Computed values

| Formula | Symmetry | System | Theory | Result |
|---|---|---|---|---|
| orthorhombic ordered Hf0.5Zr0.5Si2 | Pmma | -0.5% biaxial strain in the (010) plane | PBE | longest Si–X distance (X = first-shell neighbor) 2.984 Å; lattice strain Δd/d0 of the (010) planes 0.362 % |
| monoclinic SiCO4 | P2 | +1.5% biaxial strain in the (001) plane | PBEsol | longest Si–X distance (X = first-shell neighbor) 1.646 Å; lattice strain Δd/d0 of the (001) planes -0.829 % |
| WTiSi2 | Pm | +1.6% uniaxial strain along [100] | PBEsol | longest Si–X distance (X = first-shell neighbor) 2.656 Å; mean transverse normal strain -0.410 % |
| TiTaSiGe | Pmm2 | +2% uniaxial strain along [010] | r2SCAN | longest Si–X distance (X = first-shell neighbor) 2.711 Å; mean transverse normal strain -0.687 % |